Computed values

r2SCAN on r2SCAN+rVV10 geometries gives intact adsorbed MeOH on hydroxylated α-Al2O3(0001) substrate with 5.1 × 10¹⁴ terminal and 5.1 × 10¹⁴ bridging OH groups per cm² (adsorbed at an areal density of 0.73/nm²) (remark: a bond of the surface opens) a shift of the vacuum level by the adsorbate (relative to the adsorbate-free surface) of -0.87 eV.
r2SCAN on r2SCAN+rVV10 geometries gives intact adsorbed EtOH on bare a-HfO2 (adsorbed at an areal density of 0.84/nm²) (remark: one small patch, and a learned potential made the glass; at best metastable, as a reacted form is lower) a shift of the vacuum level by the adsorbate (relative to the adsorbate-free surface) of -0.50 eV.
r2SCAN on r2SCAN+rVV10 geometries gives intact adsorbed TiCl4 on bare monoclinic ZrO2(-111) (coverage 0.75 per nm²) a shift of the vacuum level by the adsorbate (relative to the adsorbate-free surface) of 0.52 eV.
r2SCAN on r2SCAN+rVV10 geometries gives reacted NF3 (split into NO (with O from the slab, with no bond to the surface) and 3 × F (on Ti)) on TiO2(101) (anatase, clean surface) (adsorbed at an areal density of 0.86/nm²) (remark: other products may be lower) a shift of the vacuum level by the adsorbate (relative to the adsorbate-free surface) of -0.56 eV.
r2SCAN on r2SCAN+rVV10 geometries gives reacted HF (split into F (on In) and H (on O)) on bare (111) slab of bixbyite-phase In2O3 (adsorbed at an areal density of 0.56/nm²) (remark: other products may be lower) a shift of the vacuum level by the adsorbate (relative to the adsorbate-free surface) of -0.13 eV.
r2SCAN on r2SCAN+rVV10 geometries predicts that the adsorbed product of the step O-Hf(NEtMe)3* + H2S → O-Hf(NEtMe)2(SH)* + HNEtMe (earlier: Hf(NEtMe)4 binds at O-H and loses NEtMe as HNEtMe) on α-cristobalite SiO2(101) with 4.9 Q³ silanols/nm² (adsorbed at an areal density of 0.61/nm²) (remark: the product may have lower forms) has a shift of the vacuum level by the adsorbate (relative to the adsorbate-free surface) of -0.13 eV.
r2SCAN on r2SCAN+rVV10 geometries predicts that reacted EtOH (split into C2H5O (on Y) and H (on O)) on bare (111) slab of bixbyite-phase Y2O3 (adsorbed at an areal density of 0.52/nm²) (remark: other products may be lower) has a shift of the vacuum level by the adsorbate (relative to the adsorbate-free surface) of -0.30 eV.
r2SCAN on r2SCAN+rVV10 geometries gives the adsorbed product of the step SiH2(NEt2)2 → SiH2(NEt2)* + NEt2* on bare Ge(100), with buckled dimers (p(2×2)) (coverage 0.78 per nm²) (remark: the product may have lower forms) a shift of the vacuum level by the adsorbate (relative to the adsorbate-free surface) of -0.54 eV.